First-principles data

substitutional N at the O site in low-density amorphous InGaZnO4 (ρ = 5.24 g/cm³), site: O, original coordination: 2 Ga (1.86, 1.90 Å) + 2 Zn (2.03, 2.27 Å), Fermi level: CBM, reference states: ½N2 and ½O2 / HISS (remark: a learned potential made the glass; not checked against measurements, and a related check on crystals missed; a single hole may be bound too weakly; one site in one model) / formation energy at charge 0: 4.76 eV